Formula & Functional & Remark & Result \\
\hline
PrMg (110) grown on Nb (110) & r2SCAN+rVV10 & - & work of separation per unit area 2.64 J/m²; shortest interatomic distance across the interface 2.89 Å; work function difference (PrMg minus Nb) -1.18 eV \\
WS₂ (0001) grown on Sr₃Ti₂O₇ (001), coincidence cell 2 & r2SCAN+rVV10 & - & work of separation per unit area 0.440 J/m²; shortest interatomic distance across the interface 3.17 Å; dipole potential step across the interface 0.521 eV \\
Pm-3m Sr3SnO(100) on Pnma NiSi(001) & r2SCAN+rVV10 & - & work of separation per unit area 2.05 J/m²; shortest interatomic distance across the interface 2.55 Å; work function difference (Sr₃SnO minus NiSi) -1.17 eV \\
Si₃Ge (110) [diamond structure (100)] grown on La₂TiO₅ (100), coincidence cell 3 & r2SCAN+rVV10 & - & work of separation per unit area 1.32 J/m²; shortest interatomic distance across the interface 1.65 Å; dipole potential step across the interface 2.39 eV \\
cubic GeTe (100) grown on WSe₂ (0001), coincidence cell 2 & r2SCAN+rVV10 & - & work of separation per unit area 0.375 J/m²; shortest interatomic distance across the interface 3.68 Å; dipole potential step across the interface -0.0287 eV \\
InBr (010) grown on SnF₄ (001) & r2SCAN+rVV10 & - & work of separation per unit area 0.263 J/m²; shortest interatomic distance across the interface 2.64 Å; dipole potential step across the interface -2.46 eV \\
Al (100) grown on Ta₃N₅ (023) & r2SCAN+rVV10 & this method failed a lab check: work of separation & work of separation per unit area 1.48 J/m² \\
Nb (110) grown on SrZnF₄ (101) & r2SCAN+rVV10 & this method failed a lab check: work of separation & work of separation per unit area 1.66 J/m² \\